Simulation summary

1. MgZnO2 (magnesium zinc oxide) in R-3m, +1% [0001] uniaxial strain: PBEsol mean atomic volume 9.6 Å^3/atom
2. yttrium monoaluminate (YAlO3) in Imma: SevenNet-0 (machine-learned potential) (remark: without LO-TO splitting) highest Γ-point phonon frequency 735 cm⁻¹